Computed values

CdSe2Te2Zn3 (Pm), -3.6% equibiaxial strain in (010), other strain components zero / HSE06 (remark: doubtful: two programs disagree under PBEsol) / energy relative to the unstrained cell 28.91 meV/atom
AsGa (P4_2/mnm), (001)-plane biaxial strain: +2.4% / LDA / energy relative to the unstrained cell 10.84 meV/atom / mean in-plane stress, positive in tension 3.010 GPa
Al2GaInN4 (Amm2), -1.5% equibiaxial strain in (001), other strain components zero / MACE-MPA-0 (machine-learned potential) / energy relative to the unstrained cell 6.498 meV/atom / mean in-plane stress, positive in tension -5.849 GPa
EuC2 (I4/mmm), +3% biaxial strain in the (001) plane, other dimensions held / PET-OMat-S (machine-learned potential) / energy relative to the unstrained cell 13.13 meV/atom / mean in-plane stress, positive in tension 3.868 GPa
GaAl3As4 (P-43m), +3% biaxial strain in the (001) plane, other dimensions held / PET-OMat-S+D3(BJ) (machine-learned potential) / energy relative to the unstrained cell 19.32 meV/atom / mean in-plane stress, positive in tension 4.255 GPa
AgO4PZn (I-4), (001)-plane biaxial strain: -0.8% / r2SCAN / energy relative to the unstrained cell 0.297 meV/atom / mean in-plane stress, positive in tension -0.415 GPa
Al6N5P (P31m), (0001)-plane biaxial strain: -2.4% / PET-OMAD-S (machine-learned potential) / energy relative to the unstrained cell 16.61 meV/atom / mean in-plane stress, positive in tension -9.820 GPa
NbRh3 (Pm-3m), +3% biaxial strain in the (110) plane, other dimensions held / PET-OMat-S (machine-learned potential) / energy relative to the unstrained cell 44.08 meV/atom / mean in-plane stress, positive in tension 14.81 GPa
Cs2AuAs (Cmcm), +1.5% biaxial strain in the (001) plane, other dimensions held / PBEsol / energy relative to the unstrained cell 2.275 meV/atom / mean in-plane stress, positive in tension 0.661 GPa
SrThCl6 (R-3), +2.25% shear strain between [11-20] and [0001] / PBEsol / energy relative to the unstrained cell 0.487 meV/atom / shear stress 0.217 GPa
hexagonal graphite (C), shear strain of +1.2% between the [11-20] and [0001] directions / rVV10 / energy relative to the unstrained cell 0.018 meV/atom / shear stress 0.055 GPa
Ga2SeTe (R3m), (0001)-plane biaxial strain: +3% / SevenNet-l3i5+D3(BJ) (machine-learned potential) / energy relative to the unstrained cell 11.70 meV/atom / mean in-plane stress, positive in tension 2.237 GPa
Cl2LiO4Sb3 (Amm2), (100)-plane biaxial strain: +3% / AM05 / energy relative to the unstrained cell 9.282 meV/atom / mean in-plane stress, positive in tension 2.954 GPa
InPd3 (Pm-3m), uniaxial [110] strain of +0.8% / SevenNet-0 (machine-learned potential) / energy relative to the unstrained cell 0.326 meV/atom / uniaxial stress, positive in tension 0.773 GPa
CuInSSe (I2_12_12_1), -2.25% uniaxial deformation along [001], cell otherwise fixed / r2SCAN / energy relative to the unstrained cell 3.207 meV/atom / uniaxial stress, positive in tension -2.032 GPa
CdI2-type S2Si (P-3m1), +1% uniaxial deformation along [11-20], cell otherwise fixed / PBEsol+D3(BJ) / energy relative to the unstrained cell 1.141 meV/atom / uniaxial stress, positive in tension 2.114 GPa